Relaxed structures from a DFT study of O on Sb's site at the Sb core of the 90° Shockley partial in AlSb (F-43m)

They can include metastable forms and reference structures, such as a clean host or a free molecule. Learned potentials proposed many of the starting structures, and made any amorphous part.

The defect in the dipole's cell (Al288OSb287, charge -2, net moment 1 μB), relaxed in r2SCAN:
576
Lattice="21.3824 -21.4636 0.0156 23.9224 21.4636 -0.0279 0 0 17.4789" pbc="T T T"
Al 24.739 -17.431 0.017
Sb 24.633 -14.752 0.015
Al 19.594 -13.851 0.011
Al 27.119 -13.809 0.016
Sb 11.953 -11.197 0.012
Sb 19.568 -11.167 0.012
Sb 27.091 -11.148 0.018
Al 22.098 -10.274 0.014
Al 29.6 -10.267 0.012
Sb 22.141 -7.595 0.018
Sb 29.629 -7.611 0.023
Al 9.37 -6.671 0.016
Al 17.094 -6.69 0.008
Al 24.667 -6.689 0.019
Sb 32.191 -4.131 -0.002
Sb 9.273 -3.988 0.022
Sb 17.231 -4.011 0.006
Al 4.163 -3.12 0.009
Al 19.804 -3.127 0.013
Sb 20.166 -0.466 0.015
Sb 27.668 -0.464 -0.002
Al 1.232 0.453 0.019
Al 22.698 0.456 0.012
Sb 23.026 3.123 0.015
Sb 38.575 3.071 -0.014
Sb 15.626 3.275 0.006
Al 33.27 3.859 -0.002
Al 25.571 4.024 0.015
Al 18.123 4.081 0.017
Sb 33.318 6.59 -0.005
Sb 18.2 6.735 0.018
Sb 25.689 6.704 0.011
Al 20.701 7.619 0.011
Al 28.233 7.582 0.01
Sb 13.199 10.298 -0.006
Sb 20.723 10.286 0.01
Sb 28.266 10.27 0.002
Al 15.727 11.1 0.029
Al 23.228 11.189 -0.001
Al 30.8 11.165 0.005
Sb 23.182 13.864 -0.012
Sb 30.77 13.855 -0.007
Al 18.185 14.696 -0.012
Al 25.693 14.759 -0.014
Al 32.152 -6.775 0.107
Sb 3.784 -0.45 0.091
Al 8.657 0.439 0.067
Sb 15.72 13.743 0.069
Al 34.706 -3.364 0.171
Al 15.085 0.685 0.332
Sb 35.147 -0.731 0.487
Al 12.723 0.674 1.415
Sb 37.785 -0.655 1.895
Sb 13.323 -3.889 2.026
Al 13.262 -6.598 2.12
Al 42.801 0.468 2.137
Sb 11.932 3.186 2.068
Al 7.06 4.083 2.148
Al 9.469 7.643 2.137
Sb 21.777 17.414 2.145
Sb 18.478 -18.327 2.178
Al 20.988 -17.423 2.194
Sb 20.868 -14.747 2.194
Sb 28.361 -14.719 2.182
Al 15.746 -13.896 2.188
Al 23.381 -13.853 2.198
Sb 15.751 -11.188 2.186
Sb 23.345 -11.176 2.198
Sb 30.825 -11.171 2.19
Al 33.346 -10.356 2.221
Al 18.291 -10.279 2.198
Al 25.853 -10.266 2.205
Al 10.693 -10.247 2.201
Sb 18.339 -7.587 2.208
Sb 25.892 -7.596 2.205
Sb 10.708 -7.527 2.197
Al 20.886 -6.699 2.203
Al 28.407 -6.706 2.201
Sb 5.482 -3.996 2.206
Sb 21.049 -4.021 2.199
Sb 28.52 -4.036 2.183
Al 38.259 -3.275 2.156
Al 15.972 -3.061 2.171
Al 23.61 -3.116 2.169
Al 31.029 -3.142 2.167
Al 8.011 -3.039 2.246
Sb 31.292 -0.476 2.151
Sb 23.893 -0.447 2.212
Al 19.037 0.442 2.233
Al 26.452 0.449 2.187
Sb 34.527 3.014 2.236
Sb 4.601 3.118 2.185
Sb 19.292 3.115 2.203
Sb 26.835 3.113 2.189
Al 29.436 3.935 2.16
Al 37.167 3.877 2.159
Al 21.803 4.026 2.204
Al 14.376 4.17 2.162
Sb 29.511 6.643 2.176
Sb 37.129 6.604 2.163
Sb 21.923 6.703 2.199
Sb 14.44 6.814 2.196
Al 32.065 7.527 2.194
Al 16.963 7.602 2.206
Al 24.441 7.61 2.194
Sb 32.093 10.247 2.183
Sb 16.975 10.252 2.217
Sb 24.479 10.291 2.189
Al 19.467 11.166 2.194
Al 27.004 11.187 2.185
Sb 19.428 13.833 2.187
Sb 26.974 13.872 2.177
Al 21.918 14.743 2.177
Al 29.501 14.781 2.18
Al 24.268 18.324 2.153
Sb 23.938 20.999 2.164
Sb 33.344 -7.721 2.27
Al 35.852 -6.903 2.284
Sb 16.538 -0.436 2.269
Al 5.099 0.461 2.256
Sb 35.841 -4.277 2.355
Sb 7.703 -0.363 2.418
Al 33.811 0.414 2.447
Sb 12.767 -0.396 3.947
Al 38.911 0.427 4.163
Sb 14.511 -7.52 4.342
Sb 32.117 -4.206 4.341
Al 12.163 -2.997 4.27
Sb 41.507 -0.462 4.257
Sb 15.538 3.136 4.335
Sb 38.551 3.093 4.327
Al 41.088 4.014 4.329
Al 10.73 4.13 4.28
Sb 10.716 6.785 4.311
Al 20.537 18.333 4.335
Sb 22.248 -18.335 4.379
Al 24.747 -17.431 4.387
Sb 17.062 -14.765 4.369
Sb 24.626 -14.758 4.384
Al 19.59 -13.863 4.377
Al 27.124 -13.855 4.382
Sb 11.961 -11.193 4.381
Sb 19.565 -11.18 4.379
Sb 27.079 -11.188 4.386
Al 22.091 -10.284 4.383
Al 29.582 -10.307 4.379
Al 14.487 -10.234 4.363
Sb 29.582 -7.655 4.391
Sb 22.138 -7.606 4.384
Al 32.093 -6.836 4.431
Al 17.077 -6.656 4.391
Al 24.658 -6.694 4.385
Al 9.45 -6.548 4.387
Sb 39.473 -4.095 4.382
Sb 17.184 -3.966 4.4
Sb 24.795 -4.022 4.374
Sb 9.478 -3.812 4.394
Al 4.126 -3.135 4.38
Al 19.784 -3.111 4.385
Al 27.315 -3.107 4.363
Sb 3.773 -0.461 4.379
Sb 27.643 -0.448 4.387
Al 15.265 0.442 4.429
Al 30.201 0.398 4.412
Al 1.244 0.458 4.357
Al 22.684 0.453 4.418
Sb 23.041 3.12 4.384
Sb 30.669 3.067 4.393
Sb 8.237 3.264 4.366
Al 33.292 3.899 4.443
Al 18.051 4.003 4.381
Al 25.585 4.026 4.371
Sb 33.325 6.616 4.407
Sb 18.166 6.674 4.389
Sb 25.704 6.71 4.371
Al 20.671 7.585 4.383
Al 28.251 7.589 4.356
Al 35.87 7.551 4.357
Al 13.212 7.651 4.392
Sb 13.207 10.293 4.411
Sb 20.703 10.26 4.38
Sb 28.294 10.288 4.359
Al 15.732 11.098 4.412
Al 23.211 11.17 4.375
Al 30.832 11.206 4.361
Sb 15.721 13.738 4.443
Sb 23.171 13.847 4.367
Sb 30.837 13.919 4.356
Al 18.183 14.703 4.381
Al 25.68 14.745 4.361
Sb 25.537 17.421 4.351
Al 34.583 -3.324 4.494
Sb 20.133 -0.448 4.475
Al 8.82 0.673 4.705
Sb 34.244 -0.719 4.795
Al 11.179 0.665 5.794
Sb 37.983 -0.505 6.431
Sb 11.905 3.183 6.45
Sb 15.77 -11.158 6.545
Al 13.259 -6.598 6.547
Sb 13.317 -3.888 6.542
Al 30.971 -3.136 6.473
Sb 31.534 -0.556 6.504
Al 42.758 0.45 6.466
Al 14.393 4.069 6.539
Sb 37.189 6.681 6.541
Al 9.477 7.638 6.511
Al 27.005 11.163 6.548
Sb 26.966 13.847 6.541
Al 21.91 14.75 6.55
Al 29.489 14.753 6.537
Sb 21.764 17.427 6.548
Al 24.263 18.335 6.541
Sb 23.945 21.015 6.513
Sb 18.452 -18.339 6.55
Al 20.971 -17.437 6.563
Sb 20.858 -14.757 6.567
Sb 28.36 -14.708 6.584
Al 15.79 -13.852 6.555
Al 23.374 -13.862 6.57
Sb 23.337 -11.184 6.572
Sb 30.831 -11.167 6.562
Al 18.309 -10.27 6.564
Al 25.845 -10.276 6.566
Al 33.338 -10.303 6.608
Al 10.696 -10.245 6.565
Sb 33.329 -7.657 6.639
Sb 18.356 -7.587 6.562
Sb 25.875 -7.605 6.575
Sb 10.708 -7.528 6.568
Al 35.846 -6.852 6.627
Al 20.901 -6.703 6.572
Al 28.385 -6.719 6.568
Sb 28.484 -4.056 6.554
Sb 5.458 -4.032 6.553
Sb 21.039 -4.028 6.566
Al 38.22 -3.186 6.554
Al 7.973 -3.064 6.56
Al 23.584 -3.113 6.564
Al 15.935 -3.032 6.609
Sb 23.924 -0.451 6.583
Al 18.827 0.448 6.648
Al 4.888 0.452 6.606
Al 26.45 0.473 6.565
Sb 34.729 3.046 6.622
Sb 4.597 3.13 6.562
Sb 19.269 3.105 6.571
Sb 26.823 3.137 6.567
Al 21.795 4.009 6.564
Al 29.397 4.013 6.553
Al 37.263 3.985 6.552
Al 7.064 4.094 6.579
Sb 14.418 6.744 6.579
Sb 21.92 6.69 6.564
Sb 29.496 6.699 6.558
Al 16.94 7.57 6.575
Al 24.442 7.593 6.558
Al 32.052 7.57 6.572
Sb 16.965 10.225 6.594
Sb 24.478 10.274 6.554
Sb 32.088 10.277 6.555
Al 19.459 11.147 6.568
Sb 19.426 13.814 6.563
Sb 35.811 -4.212 6.658
Sb 7.376 -0.441 6.662
Sb 16.212 -0.358 6.786
Al 35.503 0.45 6.767
Sb 11.148 -0.425 8.305
Al 11.794 -3.027 8.629
Al 30.239 0.429 8.645
Al 39.125 0.409 8.632
Al 10.745 4.127 8.647
Sb 17.068 -14.752 8.746
Al 14.495 -10.267 8.734
Al 29.599 -10.266 8.744
Sb 14.541 -7.57 8.71
Al 17.098 -6.689 8.749
Sb 32.205 -4.093 8.658
Sb 17.235 -4.01 8.747
Al 27.318 -3.087 8.727
Sb 41.645 -0.472 8.695
Sb 27.665 -0.431 8.747
Sb 8.304 3.136 8.733
Sb 30.675 3.09 8.729
Sb 38.576 3.067 8.732
Sb 15.63 3.272 8.749
Al 41.093 4.026 8.722
Sb 33.325 6.611 8.746
Sb 10.707 6.786 8.701
Al 35.865 7.558 8.726
Sb 28.268 10.267 8.742
Al 23.23 11.187 8.739
Al 30.802 11.165 8.744
Sb 23.183 13.862 8.733
Sb 30.771 13.855 8.731
Al 18.167 14.699 8.74
Al 25.695 14.757 8.728
Sb 25.571 17.435 8.719
Al 20.479 18.309 8.741
Sb 22.242 -18.336 8.751
Al 24.739 -17.429 8.758
Sb 24.633 -14.75 8.756
Al 19.596 -13.851 8.755
Al 27.119 -13.805 8.754
Sb 11.957 -11.187 8.754
Sb 19.569 -11.167 8.756
Sb 27.089 -11.142 8.756
Al 22.099 -10.274 8.76
Sb 22.144 -7.594 8.767
Sb 29.618 -7.603 8.753
Al 32.127 -6.754 8.835
Al 9.371 -6.671 8.756
Al 24.673 -6.691 8.769
Sb 39.383 -4.108 8.777
Sb 9.275 -3.989 8.759
Sb 24.796 -4.014 8.766
Al 4.164 -3.119 8.752
Al 19.808 -3.126 8.759
Sb 20.174 -0.465 8.76
Sb 3.78 -0.449 8.837
Al 8.658 0.442 8.809
Al 1.226 0.454 8.764
Al 22.709 0.454 8.762
Sb 23.03 3.122 8.755
Al 33.303 3.888 8.781
Al 25.574 4.024 8.756
Al 18.127 4.079 8.758
Sb 18.203 6.733 8.761
Sb 25.692 6.703 8.75
Al 20.704 7.617 8.75
Al 28.235 7.579 8.754
Al 13.197 7.678 8.763
Sb 13.172 10.348 8.813
Sb 20.725 10.285 8.751
Al 15.714 11.106 8.772
Sb 15.696 13.749 8.789
Al 34.718 -3.292 8.89
Al 15.087 0.682 9.072
Sb 35.19 -0.667 9.181
Al 12.724 0.673 10.154
Al 30.843 -2.917 10.518
Sb 37.773 -0.656 10.668
Sb 13.323 -3.891 10.765
Sb 11.934 3.184 10.809
Sb 18.483 -18.324 10.926
Al 20.993 -17.417 10.937
Sb 20.876 -14.74 10.938
Sb 28.37 -14.694 10.924
Al 15.747 -13.896 10.931
Al 23.39 -13.842 10.941
Sb 15.751 -11.188 10.928
Sb 23.362 -11.164 10.943
Sb 30.827 -11.126 10.936
Al 18.291 -10.278 10.941
Al 10.694 -10.245 10.945
Sb 10.708 -7.526 10.937
Al 20.886 -6.698 10.95
Al 13.261 -6.599 10.86
Sb 5.489 -3.995 10.944
Al 15.971 -3.065 10.91
Al 42.792 0.469 10.896
Sb 4.609 3.13 10.925
Sb 19.295 3.114 10.942
Sb 26.832 3.125 10.941
Al 37.17 3.874 10.911
Al 21.806 4.025 10.943
Al 7.066 4.101 10.89
Al 14.378 4.167 10.903
Sb 37.13 6.602 10.905
Sb 21.927 6.701 10.936
Sb 29.508 6.661 10.936
Sb 14.445 6.812 10.942
Al 32.065 7.538 10.945
Al 16.965 7.609 10.945
Al 24.444 7.608 10.934
Al 9.476 7.677 10.884
Sb 24.484 10.289 10.927
Sb 32.092 10.254 10.926
Al 19.467 11.167 10.935
Al 27.008 11.186 10.924
Sb 19.419 13.833 10.932
Sb 26.978 13.871 10.917
Al 21.911 14.743 10.919
Al 29.504 14.782 10.919
Sb 21.78 17.414 10.904
Al 24.27 18.33 10.901
Sb 23.933 21.005 10.913
Al 25.873 -10.25 10.951
Al 33.299 -10.189 11.022
Sb 18.339 -7.587 10.951
Sb 25.92 -7.577 10.957
Al 35.81 -6.895 10.986
Al 28.447 -6.706 10.957
Sb 21.033 -4.018 10.961
Sb 28.506 -4.026 10.952
Al 38.06 -3.296 10.977
Al 23.585 -3.106 10.96
Al 8.015 -3.038 10.984
Sb 16.54 -0.443 11.007
Sb 23.906 -0.44 10.97
Sb 31.332 -0.382 10.954
Al 19.037 0.441 10.973
Al 5.102 0.469 10.995
Al 26.473 0.461 10.963
Sb 34.535 2.996 11.011
Al 29.425 3.961 10.954
Sb 16.974 10.261 10.956
Sb 33.243 -7.491 11.138
Sb 35.589 -4.294 11.17
Sb 7.704 -0.361 11.158
Al 33.896 0.365 11.217
Sb 12.766 -0.399 12.685
Al 12.162 -2.999 13.009
Sb 41.482 -0.456 13.012
Al 38.873 0.415 12.955
Al 10.733 4.137 13.017
Sb 10.718 6.795 13.048
Sb 22.267 -18.316 13.119
Al 24.767 -17.401 13.126
Sb 17.062 -14.763 13.11
Sb 24.661 -14.719 13.124
Al 19.591 -13.859 13.119
Al 27.161 -13.789 13.122
Sb 11.958 -11.2 13.122
Sb 19.57 -11.176 13.12
Sb 27.155 -11.1 13.128
Al 22.098 -10.278 13.124
Al 14.483 -10.238 13.104
Al 29.669 -10.159 13.125
Sb 22.148 -7.6 13.126
Sb 14.507 -7.524 13.082
Al 17.071 -6.658 13.132
Al 24.672 -6.687 13.135
Al 9.451 -6.548 13.127
Sb 39.422 -4.089 13.119
Sb 17.172 -3.968 13.145
Sb 24.835 -4.015 13.133
Sb 9.479 -3.812 13.134
Al 4.137 -3.13 13.117
Al 19.767 -3.109 13.138
Sb 3.776 -0.456 13.117
Al 1.251 0.472 13.097
Sb 15.544 3.123 13.067
Sb 23.036 3.125 13.128
Sb 38.553 3.088 13.075
Sb 8.24 3.27 13.105
Al 18.053 4.004 13.117
Al 25.579 4.031 13.124
Al 41.085 4.017 13.073
Sb 33.321 6.612 13.15
Sb 18.171 6.675 13.124
Sb 25.703 6.714 13.116
Al 35.865 7.542 13.102
Al 20.676 7.584 13.119
Al 28.247 7.6 13.112
Al 13.207 7.675 13.118
Sb 13.203 10.327 13.132
Sb 20.71 10.256 13.114
Sb 28.293 10.295 13.105
Al 15.732 11.124 13.146
Al 23.215 11.169 13.112
Al 30.831 11.211 13.104
Sb 23.174 13.845 13.102
Sb 30.838 13.922 13.097
Al 18.159 14.709 13.118
Al 25.682 14.746 13.098
Sb 25.553 17.422 13.085
Al 20.497 18.339 13.066
Sb 29.747 -7.449 13.159
Al 27.364 -3.09 13.17
Sb 34.886 -1.088 13.162
Sb 20.128 -0.446 13.217
Sb 27.7 -0.439 13.152
Al 15.265 0.434 13.164
Al 22.678 0.459 13.165
Sb 30.672 3.039 13.16
Al 33.28 3.894 13.204
Sb 15.691 13.762 13.165
Al 30.292 0.349 13.303
Al 32.187 -6.252 13.374
Al 34.059 -3.595 13.365
Al 8.822 0.678 13.442
O 32.388 -4.407 13.724
Al 11.181 0.666 14.53
Al 31.375 -3.423 15.022
Sb 28.722 -4.063 15.233
Al 38.131 -3.135 15.243
Sb 37.851 -0.469 15.21
Al 42.76 0.454 15.203
Sb 11.907 3.182 15.184
Al 9.481 7.656 15.244
Sb 23.948 21.02 15.248
Sb 18.459 -18.335 15.288
Al 20.977 -17.431 15.3
Sb 20.866 -14.751 15.304
Sb 28.366 -14.694 15.32
Al 15.768 -13.873 15.294
Al 23.382 -13.853 15.308
Sb 15.76 -11.174 15.283
Sb 23.352 -11.175 15.308
Sb 30.834 -11.144 15.3
Al 18.3 -10.277 15.301
Al 25.863 -10.264 15.306
Al 33.328 -10.265 15.311
Al 10.693 -10.248 15.305
Sb 18.35 -7.593 15.299
Sb 25.894 -7.597 15.317
Sb 10.706 -7.53 15.308
Al 20.894 -6.704 15.308
Al 28.402 -6.7 15.318
Al 13.255 -6.601 15.287
Sb 5.462 -4.031 15.292
Sb 21.042 -4.029 15.304
Sb 13.311 -3.89 15.284
Al 7.976 -3.063 15.299
Al 23.592 -3.117 15.309
Sb 31.747 -0.721 15.26
Sb 23.924 -0.452 15.319
Al 4.892 0.458 15.342
Al 26.455 0.465 15.314
Sb 34.683 2.941 15.341
Sb 4.603 3.138 15.3
Sb 19.265 3.107 15.31
Sb 26.82 3.131 15.309
Al 37.218 3.926 15.287
Al 21.79 4.013 15.307
Al 29.399 3.998 15.312
Al 7.069 4.105 15.315
Al 14.398 4.058 15.263
Sb 37.166 6.637 15.281
Sb 14.428 6.729 15.285
Sb 21.918 6.693 15.305
Sb 29.495 6.689 15.302
Al 16.943 7.576 15.307
Al 24.439 7.596 15.301
Al 32.047 7.571 15.312
Sb 16.969 10.232 15.321
Sb 24.478 10.276 15.295
Sb 32.084 10.277 15.295
Al 19.465 11.145 15.299
Al 27.003 11.169 15.29
Sb 19.427 13.809 15.285
Sb 26.966 13.852 15.281
Al 21.91 14.751 15.279
Al 29.49 14.755 15.276
Sb 21.777 17.427 15.252
Al 24.271 18.34 15.264
Sb 33.336 -7.605 15.364
Al 35.866 -6.851 15.397
Sb 35.73 -4.224 15.364
Al 15.925 -3.033 15.352
Sb 7.378 -0.44 15.397
Al 35.168 0.249 15.423
Al 18.818 0.451 15.386
Sb 16.206 -0.359 15.526
Sb 11.148 -0.424 17.043
Al 30.264 0.258 17.285
Al 39.119 0.419 17.342
Sb 14.538 -7.574 17.449
Sb 39.419 -4.112 17.403
Al 27.436 -3.124 17.417
Al 11.791 -3.026 17.37
Sb 41.639 -0.471 17.424
Sb 30.674 2.975 17.433
Al 10.744 4.122 17.38
Sb 10.708 6.778 17.427
Sb 25.57 17.436 17.449
Al 20.502 18.311 17.434
Sb 22.243 -18.337 17.488
Sb 17.066 -14.75 17.482
Al 14.49 -10.273 17.472
Sb 24.873 -4.02 17.461
Sb 8.303 3.132 17.468
Al 41.089 4.03 17.454
Al 35.855 7.545 17.46
Al 13.21 7.641 17.464
